## InGaZnO4 [P2/m], Ga on Zn's site next to a vacancy of Zn, with its cations ordered, net spin 1 μB at charge 0 and 0 μB at charge -1
DD-r2SCAN results
remark: one charge is never the lowest (negative U); such values missed their lab check
emission bandwidth at 0 K for electron capture by a center of charge 0: 0.52 eV

## gaseous Me2SO, name: dimethyl sulfoxide
binary-encounter-Bethe (BEB) theory on G0W0 levels//ωB97X-D3(BJ) results
remark: not checked against measurements
position of the maximum in the electron ionisation cross-section: 77 eV

## interstitial carbon close to the interface of SiO₂ with the (11̄00) face of 4H-SiC, depth 0.6 Å in a-SiO₂ from interface 2, q = +2: 1 C and 1 O neighbours, q = -2: 1 C and 2 Si neighbours
HISS results
remark: one site in one model; not converged with the cell's size; the same calculation in HSE06 missed its lab check
effective U for charge state -1: 0.67 eV

## MgO [Fm-3m], Tc on Mg's site, net spin 2 μB at charge +3 and 3 μB at charge +2
HISS results
remark: such values missed their lab check
ΔE_rel at q = +3, initial geometry q = +2: 1.19 eV
Huang–Rhys factor in charge state +3, starting from the geometry of charge state +2: 14
effective phonon energy ħΩ in charge state +3, along the +3/+2 configuration coordinate: 79 meV
ΔE_rel at q = +2, initial geometry q = +3: 1.24 eV
Huang–Rhys factor in charge state +2, starting from the geometry of charge state +3: 15
effective phonon energy ħΩ in charge state +2, along the +3/+2 configuration coordinate: 77 meV

## near-interface trivalent silicon (two Si back bonds, one O back bond), HfO₂ on Si(001), 0.6 Å into the Si from interface 2, the lower (001) face of Si against HfO2, total charge 0, reaction: among the atoms of Si-F + H2O, a step that breaks Si-F, Hf-O, O-Hf, Hf-O and O-H and forms Si-O, O-Hf, O-H, Hf-F and Hf-O
hybrid DFT (HSE06) results
remark: one path at one site in one model; a more direct path may be much lower; an end point may not be fully relaxed; more than one step, with one saddle converged; the path dips below its end; the products have a lower arrangement; not checked against measurements
energy of the transition state relative to the final state: 0.49 eV

## solid Fe(C5H4SiMe3)2 (C5H4SiMe3 has SMILES C[Si](C)(C)c1cc[cH-]c1), crystal of discrete molecules packed in P21/c, 2 f.u. in the primitive cell
rev-vdW-DF2 results
remark: this method missed its lab check on differences between like compounds; this functional's sublimation energies depend on the pseudopotentials
heat of sublimation at 298 K: 111.5 kJ mol⁻¹

## zinc-blende GaAs, (B_Ga–Va_Ga) defect complex, charge 0, spin 3/2, about Cs symmetry, nucleus: Ga with 4 As at 2.44 to 2.49 Å, 2.49 Å from the atom with the most spin, mean of 2 alike
hybrid DFT (HSE06) results
remark: the ground state is unsure; the isotropic part lacks core polarization
principal value of A(⁶⁹Ga) closest to zero: -14.5 MHz
⁶⁹Ga principal hyperfine coupling constant (second largest in magnitude): -18.9 MHz
largest-magnitude principal value of the ⁶⁹Ga hyperfine tensor: -20.0 MHz

## monoclinic HfO2 [P21/c], Nb on Hf's site, charge 0, spin 1/2, about C1 symmetry, nucleus: Nb with 7 O at 2.00 to 2.26 Å, part of the defect and with the most spin
hybrid DFT (HSE06) results
integrated spin magnetization in the atom's Voronoi volume: 0.776 electrons
N_s↑ − N_s↓ in the atom's PAW sphere: 0.006 electrons
site-projected net spin of p character (PAW sphere): 0.007 electrons
d-orbital spin population in the atom's PAW sphere: 0.760 electrons

## zinc blende GaN with Mg on 25% of the cation sites and Ge on 25% of the cation sites, stress-free, one quasi-random Ga24Mg12Ge12N48 cell
r2SCAN+rVV10 results
remark: not checked against measurements
unit-cell parameter a: 4.521 Å

## cubic BAs [F-43m], I on As's site
r2SCAN with HSE06 band edges results
ε(+/2+) − E_v: 0.89 eV
E_c − ε(+/2+): 0.94 eV
ε(0/+) − E_v: 1.52 eV
E_c − ε(0/+): 0.30 eV

## Si(110)/SiO₂ system, Si dangling bond (backed by three Si, a centre of the Pb family) near the interface, 0.7 Å into the Si from interface 2, total charge 0, reaction: Si• + HF → Si-F + H
r2SCAN+rVV10 results
remark: one path at one site in one model; an end point may not be fully relaxed; not checked against measurements
ΔE(∞), reactants and products each at infinite separation: 0.40 eV

## formation of Al(CH₃)₂* and H* from AlH(CH₃)₂* on the Al/Ir-terminated IrAl(110) slab with PF₃ preadsorbed at a surface density of 2.9 nm⁻², lateral cell area: 1.02 nm²
RPBE//rev-vdW-DF2 results
remark: this method puts whole depositions too far uphill; a bond is so stretched that an adsorbate may be little more than its pieces
reaction energy E_rxn, non-interacting separate adsorbates: -0.22 eV